DFT results

Calculations on the aqueous reaction HF + GeHF2(GeH3) → GeHF3 + GeH4 (undissociated molecules at 1 mol/L in pure water, no explicit solvent) with ωB97M-V/C-PCM//B3LYP-D4 (remark: checked against only a few measurements) yield a reaction free energy at 25 °C of -27.5 kJ mol⁻¹.
Calculations on the aq. reaction producing SiH2F(OH) + GeH4 from SiH2F(GeH3) + H2O (undissociated solutes at 1 mol L⁻¹ in pure water, no explicit solvent molecules) with ωB97M-V/SMD//B3LYP-D4 (remark: checked against only a few measurements) yield a reaction free energy at 25 °C of -104.3 kJ mol⁻¹ and an electronic energy change of the reaction of -89.4 kJ mol⁻¹.
Calculations on the aq. reaction producing CH3COOH + GeH(OH)(GeH3)(OGeH3) from CH3C(O)OOH + GeH(OH)(GeH3)2 (undissociated solutes at 1 mol L⁻¹ in pure water, no explicit solvent molecules) with PBE0-D3(BJ)/SMD//B3LYP-D4 (remark: checked against only a few measurements) yield a reaction free energy at 25 °C of -351.6 kJ mol⁻¹.
With ωB97M-V/SMD//B3LYP-D4, we obtain for the aqueous reaction SiH(NH2)2(SiH3) + H2O → SiH(OH)(NH2)2 + SiH4 (undissociated molecules at 1 mol/L in pure water, no explicit solvent) (remark: checked against only a few measurements) a reaction free energy at 25 °C of -126.0 kJ mol⁻¹ and an electronic energy change of the reaction of -112.8 kJ mol⁻¹.
Calculations on the aqueous reaction CH3COOH + SiF2(OSiH3)2 → SiF2(OSiH3)(OC(O)(CH3)) + SiH3(OH) (undissociated molecules at 1 mol/L in pure water, no explicit solvent) with LC-ωPBE-D3(BJ)/SMD//B3LYP-D4 (remark: checked against only a few measurements) yield a reaction free energy at 25 °C of 44.2 kJ mol⁻¹.
Calculations on the aq. reaction producing SiF2(OH)(NH2) + SiH3(OH) from NH3 + SiF2(OH)(OSiH3) (undissociated solutes at 1 mol L⁻¹ in pure water, no explicit solvent molecules) with DLPNO-CCSD(T)/CBS//B3LYP-D4 plus ωB97M-V/SMD solvation (remark: checked against only a few measurements) yield a reaction free energy at 25 °C of 42.2 kJ mol⁻¹.
Calculations on the aq. reaction producing GeH(OH)(GeH3)2 + SiH4 from H2O + GeH(GeH3)2(SiH3) (undissociated solutes at 1 mol L⁻¹ in pure water, no explicit solvent molecules) with PBE0-D3(BJ)/SMD//B3LYP-D4 (remark: checked against only a few measurements) yield a reaction free energy at 25 °C of 16.1 kJ mol⁻¹.
Calculations on the solution-phase process H2O + [PH(O)2F]⁻ → HF + [PH(O)2(OH)]⁻ (solvent: water) (undissociated solutes at 1 mol L⁻¹ in pure water, no explicit solvent molecules) with LC-ωPBE-D3(BJ)/SMD//B3LYP-D4 (remark: checked against only a few measurements; the continuum hydrates HF too weakly) yield a reaction free energy at 25 °C of 29.5 kJ mol⁻¹.